{"formula": "PtS2", "sg": "P-3m1", "case": "sheet, 3 layers", "xc": "DFT (PBEsol)", "ionization energy [eV]": 5.5}
{"formula": "HgZn4Se4Te", "sg": "Imm2", "case": "(100) surface, 4.2 Å film", "xc": "r²SCAN+D4", "ionization energy [eV]": 5.7}
{"formula": "ordered SnS₀.₅Se₁.₅", "sg": "P3̄m1, trigonal", "case": "two-dimensional structure, 2-layer", "xc": "PBE+D3(BJ)", "ionization energy [eV]": 6.0}
{"formula": "SiO₂", "case": "(001) slab, thickness ≈ 9 Å, Se substituted for the outermost O", "xc": "DFT (PBEsol)", "ionization energy [eV]": 6.3}
{"formula": "ordered AlTe₀.₅Se₀.₅", "case": "two-dimensional structure", "xc": "DFT-LDA", "remark": "doubtful", "ionization energy [eV]": 5.6}
{"formula": "ZrGeO4", "sg": "Cmmm", "case": "(010) surface, 13.4 Å film", "xc": "HSE06@PBE", "ionization energy [eV]": 8.7}
{"formula": "CdMnTe₂", "sg": "P3̄m1, trigonal", "case": "(112̄0) surface plane, 4.1-Å-thick slab", "xc": "revPBE", "ionization energy [eV]": 5.0}
{"formula": "rutile MgF2", "sg": "P42/mnm", "case": "(110) surface, 9.8 Å film", "xc": "DFT (PBEsol)", "ionization energy [eV]": 8.8}